First-principles data

[MACE-MPA-0 (machine-learned potential)] WNi3 (P4/mmm): formation energy per atom = 0.04 eV per atom
[PBEsol] Pb2CdSnSe2S2 (P2/m), superlattice with 2/2 periodicity: formation energy per atom = -0.49 eV per atom